- ScAsSe (Pnma), (001) surface, 4.5 Å film: HSE06+BSE binding energy of the lowest direct exciton 0.636 eV
- β-MoO4Zn, Ag atom occupying a Zn lattice site, substituted fraction x = 1/4: r²SCAN+D3(BJ)-ATM net spin moment of the cell 1 μB, largest spin moment on one atom 0.469 μB